We ran DFT-PBE on the (110) face of zinc-blende aluminum nitride (6.2 Å film) and found that its ionization potential is 5.7 eV. Measurements on AlN (P63mc) find an ionisation energy of 9.5 eV (air-exposed epitaxial film, unchanged after sputter and anneal, synchrotron ARUPS).